DFT results

r2SCAN predicts that the (100) facet of triclinic Na₂Se₂O₇ in P-1 has an IP of 8.0 eV.
r2SCAN+rVV10 predicts that orthorhombic Ag₃AsSe₄ in Pmn2₁ has a mean atomic volume of 25 Å^3/atom.
r2SCAN predicts that monoclinic Ba₃HfTa₄O₁₅ in Pc has a magnetization M of 0.0 μB/atom.
Boltzmann equation in r2SCAN+rVV10, with Cd's mass set to 24.3 gives tetragonal MgCdSn₂P₄ in I-4 (temperature: 300, mass of: Cd, mass: 24.3) an orientation-averaged phonon thermal conductivity at 300 K from the Boltzmann transport equation using r²SCAN and a modified mass for one element of 17.94 W/(m·K), a largest eigenvalue of κ_lat (r2SCAN, phonon BTE, T = 300 K, one element's mass altered) of 18.69 W/(m·K), a lattice thermal conductivity along the least conductive direction at 300 K (BTE, r2SCAN, one element's atomic mass modified) of 17.56 W/(m·K), a κ_L,max/κ_L,min at 300 K (r²SCAN, BTE, mass of one element modified) of 1.06, a direction-averaged κ_L at 300 K without isotope scattering (r2SCAN phonon BTE, modified atomic mass for one element) of 18.93 W/(m·K) and a r²SCAN BTE mode-averaged phonon linewidth normalized by frequency at 300 K with mass substitution on one element of 0.90 %.
r2SCAN gives orthorhombic Zr₃RuO in Pnma a B_0 of 167 GPa.
r2SCAN, for the best-conducting or the mean polarisation gives hexagonal ZnSc₄N₃ in P6₃/mmc an energy of the lowest-lying plasmon mode for the most conducting or the mean polarization of 1.92 eV.
r2SCAN gives rhombohedral TaW₂C₂ in R-3m a formation enthalpy of -0.2 eV per atom.
HSE06 predicts that beta-CaB₄O₇ has a mean atomic volume of 8 Å^3/atom.
r2SCAN predicts that the (301) facet of orthorhombic SrSi₆N₈ in Imm2 has a surface energy per unit area of 2.2 J/m^2.
r2SCAN+rVV10 predicts that orthorhombic CdAsP in I2₁2₁2₁ has a mean atomic volume of 23 Å^3/atom.
r2SCAN gives monoclinic Ag₂CdSiTe₂Se₂ in C2 a mass density of 5.61 g cm⁻³, a formation energy ΔE_cp relative to the most competing phases of 55 meV per atom and a cohesive energy of 2.96 eV per atom.
PBE0 gives trigonal LaZrSbO₆ in P312 a calculated band gap of 5.9 eV.